formula, symmetry, theory, result
Mn2Rb3Cl7, I4/mmm, r²SCAN+rVV10, net moment 0.0 μB per atom
Ga6Zn7U4, Im-3m, GGA-PBE, largest atomic moment 2.26 μB; magnetisation 0.00 T; size of the spin polarisation at Fermi level 0.0 %; lead of parallel spins over the best other order -79.9 meV per magnetic atom